Calculations on the (010) surface of In2Al3P4Sb in Cm (6.1 Å film) with r²SCAN yield an ionization potential of 5.59 eV.